Computed values

[r²SCAN+U with independent particles and r²SCAN+U's gap] double perovskite barium manganese tungstate: IPA optical dielectric constant = 4.91, absorption coefficient at 589 nm = 0.00 per μm
[r²SCAN+U with independent particles and r²SCAN+U's gap] SrCu₂O₃ in No. 65: IPA optical dielectric constant = 6.00, absorption coefficient at 589 nm = 29.03 per μm, maximum theoretical power conversion efficiency (PCE) of a solar absorber layer 30 nm thick = 13.6 %
[r²SCAN+U with independent particles and r²SCAN+U's gap] Mn₃WO₆ in No. 148: IPA optical dielectric constant = 5.45, absorption coefficient at 589 nm = 1.30 per μm, maximum theoretical power conversion efficiency (PCE) of a solar absorber layer 30 nm thick = 9.6 %
[r²SCAN+U with independent particles and r²SCAN+U's gap] Ga₄V₂O₉ in No. 165: IPA optical dielectric constant = 4.52, absorption coefficient at 589 nm = 0.14 per μm, maximum theoretical power conversion efficiency (PCE) of a solar absorber layer 30 nm thick = 0.57 %
[r²SCAN+U with independent particles and r²SCAN+U's gap] Sr₂Cu₃O₅ in No. 65: IPA optical dielectric constant = 6.23, absorption coefficient at 589 nm = 40.08 per μm, maximum theoretical power conversion efficiency (PCE) of a solar absorber layer 30 nm thick = 13.1 %
[r²SCAN+U with independent particles and r²SCAN+U's gap] Cu₃Mg₂O₅ in No. 65: IPA optical dielectric constant = 6.76, absorption coefficient at 589 nm = 35.25 per μm, maximum theoretical power conversion efficiency (PCE) of a solar absorber layer 30 nm thick = 13.9 %